Calculated properties

Task: estimate the rev-vdW-DF2 result for Al(N(CH3)3) adsorbed on Rh(111) precovered with 11.9 AlF per nm² (1.01 nm² of surface per periodic cell) (remark: the layer rearranges into a higher form than its reference, and a lower one may exist; the search may have missed a lower arrangement of the layer).
Answer: d_min(Al–Rh), adsorbate Al to surface Rh 2.60 Å, intramolecular Al–N bond length of the adsorbed species 2.47 Å and intramolecular C–N bond length of the adsorbed species 1.48 Å